{"formula": "CrNbTe5", "sg": "P21/m, #11", "xc": "r2SCAN+rVV10", "closest interlayer contact distance [Å]": 3.60}
{"formula": "NbIrTe4", "sg": "Pmn21", "xc": "r2SCAN+rVV10", "closest interlayer contact distance [Å]": 3.82}
{"formula": "TlBrF", "sg": "Pm, #6", "xc": "r2SCAN+rVV10", "closest interlayer contact distance [Å]": 3.28}
{"formula": "PdSnTe4", "sg": "P2/m, #10", "xc": "r2SCAN+rVV10", "closest interlayer contact distance [Å]": 3.27}
{"formula": "TiS5", "sg": "Cmcm, #63", "xc": "r2SCAN+rVV10", "closest interlayer contact distance [Å]": 3.70}
{"formula": "BaSr3Pd", "sg": "Cmc21, #36", "xc": "r2SCAN+rVV10", "closest interlayer contact distance [Å]": 4.42}
{"formula": "NbNiSe2", "sg": "P21/c", "xc": "r2SCAN+rVV10", "closest interlayer contact distance [Å]": 3.60}